Calculated properties

crystal, symmetry, method, N(E) within ~0.4 eV of EF [states/eV per atom]
Pd4GeSi3, Pm, HSE, 0.226